DFT results

SevenNet-l3i5 (machine-learned potential) gives thorium rhodium arsenide (ThRhAs) (P-42m, No. 111) a heat of formation of -0.75 eV/atom.